First-principles data

crystal & space group & theory & compressional wave speed in the polycrystal [km s⁻¹] & polycrystalline transverse sound velocity [km s⁻¹] & Debye temperature (TD) derived from the elastic tensor [K] \\
\hline
SrGa₂O₄ & P2₁/c & r²SCAN, from the elastic constants & 5.26 & 2.80 & 382 \\
Lu₁₇Al₆MoO₃₆ & P1 & r²SCAN, from the elastic constants & 5.75 & 3.04 & 436 \\
Ba₂₄TiSi₇O₄₀ & I4̄m2 & r²SCAN, from the elastic constants & 4.87 & 2.64 & 341 \\
La₁₇MnSn₆O₃₆ & P1 & r²SCAN, from the elastic constants & 4.92 & 2.38 & 307 \\
In3GaO6 & R-3 & r²SCAN, from the elastic constants & 6.27 & 3.21 & 462 \\
GdMnAl₄ & Pmma & r²SCAN, from the elastic constants & 5.90 & 3.62 & 455 \\